{"formula": "NH₂/NH₃-terminated GaN(0001) (3:1 ratio, all surface Ga atoms capped)", "case": "band of the scissor of NH2 bonded to Ga (mixed with the antisymmetric deformation of NH3 bonded to Ga; the highest in wavenumber of 4 such; one mode per cell), 1.0 nm² cell", "xc": "GGA-PBEsol", "remark": "the slab has an unscreened polarization field", "harmonic wavenumber [cm-1]": 1612}
{"formula": "alpha-Al₂O₃", "case": "substitutional Pd impurity at the Al site", "xc": "HSE", "remark": "less sure for a partly filled d or f shell; the host's gap may be too narrow", "transition level above valence band (+1/0) [eV]": 2.91, "transition level below conduction band (+1/0) [eV]": 5.20, "transition level above valence band (0/-1) [eV]": 3.60, "transition level below conduction band (0/-1) [eV]": 4.51, "transition level above valence band (-1/-2) [eV]": 5.72, "transition level below conduction band (-1/-2) [eV]": 2.39}